zinc blende Al0.67Sc0.33N with Ti on 2.08% of the cation sites and C on 2.08% of the anion sites (stress-free, one quasi-random Al31Sc16TiCN47 cell) was studied in DFT (r2SCAN) (remark: not checked against measurements), where its unit-cell dimension a equals 4.546 Å.
InCuPt2 in P4/mmm was studied in RPBE, where its length of lattice vector a equals 4.107 Å and its cell parameter along the c axis equals 3.8536 Å.
Ca-substituted perovskite BaTiO3 (5 Ca on Ba sites per 8 formula units) (a single unstressed quasirandom supercell of Pmm2 symmetry, pseudocubic cell edges a ≤ b ≤ c) was studied in DFT-PBEsol (remark: not checked against measurements), where its length of lattice vector a equals 3.846 Å, its lattice parameter b equals 3.853 Å, its unit-cell edge length c equals 4.002 Å and its V per formula unit equals 59.32 Å^3.
Within DFT-PBEsol, (Sr, Hf)-codoped w-GaN with Sr on 25% and Hf on 25% of cation sites (fully relaxed Ga24Sr12Hf12N48 supercell, one special quasi-random structure) (remark: not checked against measurements) is found to have a unit-cell dimension a of 3.487 Å and a cell parameter c of 5.403 Å.